DFT results

Calculations on the neutral Pt vacancy (site 1 of 3) in Pt5Pd3 (space group R-3m) (32 atoms per supercell) with r2SCAN yield an average outward displacement of the defect's nearest neighbors of -0.058 Å and a largest displacement of a host atom of 0.064 Å.

Calculations on a neutral O vacancy (site 1 of 3) in KNaGeO3 (space group Pna21) (48-atom cell) with r2SCAN yield an average outward displacement of the defect's nearest neighbors of -0.252 Å and a largest displacement of a host atom of 0.422 Å.

With r2SCAN, we obtain for the neutral K vacancy in KCrSeTe (space group R3m) (28 atoms per supercell) an average outward displacement of the defect's nearest neighbors of -0.009 Å and a largest displacement of a host atom of 0.125 Å.

With r2SCAN, we obtain for the neutral Sn vacancy (14-fold site) in Nb4Sn3 (space group I4/mmm) (35 atoms per supercell) an average outward displacement of the defect's nearest neighbors of -0.043 Å and a largest displacement of a host atom of 0.134 Å.

Calculations on the neutral Te vacancy (site 2 of 5) in Hg6SeTe5 (space group Pm) (24 atoms per supercell) with PBEsol yield an average outward displacement of the defect's nearest neighbors of -0.090 Å and a largest displacement of a host atom of 1.428 Å.

With r2SCAN, we obtain for neutral Ti on the vanadium site (next to 4 Ti and 4 V) in TiV2Ir (space group F-43m) (32 atoms per supercell) an average outward displacement of the defect's nearest neighbors of 0.042 Å and a largest displacement of a host atom of 0.046 Å.

Calculations on a neutral Ru vacancy (next to 3 Pt and 9 Ru) in Ru5Pt (space group P-62m) (36-atom cell) with r2SCAN yield an average outward displacement of the defect's nearest neighbors of -0.023 Å and a largest displacement of a host atom of 0.052 Å.

With PBEsol, we obtain for the neutral P vacancy (site 3 of 8) in ordered In0.75Ga0.25P (space group R3m) (48 atoms per supercell) an average outward displacement of the defect's nearest neighbors of -0.328 Å and a largest displacement of a host atom of 0.372 Å.

With r2SCAN+D3(BJ), we obtain for the neutral O vacancy (site 4 of 8) in Mg3Sn5O8 (space group Pm) (32 atoms per supercell) an average outward displacement of the defect's nearest neighbors of -0.109 Å and a largest displacement of a host atom of 0.458 Å.

Calculations on the neutral Ba vacancy (11-fold site) in Ba2TiSe4 (space group P21/m) (28 atoms per supercell) with r2SCAN yield an average outward displacement of the defect's nearest neighbors of 0.042 Å and a largest displacement of a host atom of 0.258 Å.

With PBEsol, we obtain for the neutral Ir vacancy in CrFe4Ir (space group F-43m) (24 atoms per supercell) (remark: doubtful) an average outward displacement of the defect's nearest neighbors of -0.002 Å and a largest displacement of a host atom of 0.010 Å.

Calculations on neutral Sn on the Ag site (next to 2 Ag, 8 Pd and 2 Sn) in Pd6Ag5Sn (space group P2/m) (24 atoms per supercell) with r2SCAN yield an average outward displacement of the defect's nearest neighbors of -0.014 Å and a largest displacement of a host atom of 0.138 Å.